First-principles data

rSCAN gives V2NbN3 (space group P-6) ((0001) in-plane biaxial strain of +2.25%, no out-of-plane cell relaxation) a density of states within about 0.2 eV of the Fermi level of 0.265 states/eV per atom, an energy relative to the unstrained cell of 21.93 meV/atom and a mean in-plane stress, positive in tension of 15.32 GPa. DFT (PBE) gives chromium antimonide (space group P6_3/mmc) (keeping the TiSb lattice) a density of states within about 0.2 eV of the Fermi level of 0.591 states/eV per atom, a spin polarisation near the Fermi level of 66.32 % and a largest spin moment on one atom of 3.078 μB. As measured, unstrained CrSb (P63/mmc) has an ordered moment of 2.7 μB (for Cr, 298 K, neutron diffraction). HSE06@PBE predicts that Pb3ZrHf2O9 (space group P4/mmm) (at 10 GPa) has a computed smallest direct gap of 3.479 eV. DFT (PBEsol) gives CoPd (space group P-6m2) an energy of formation of 0.11 eV per atom.